PBE predicts that B6 Ca1 Mo2 [#166] has a volume of 10 Å³/atom.
PBE gives Cs8Tl3In3 [R3] a calculated density of 3.28 g/cm³, an energy above the convex hull of competing phases of 57 meV atom⁻¹, a cohesive energy per atom of 1.40 eV per atom and a D(EF) of 1.13 per eV per atom.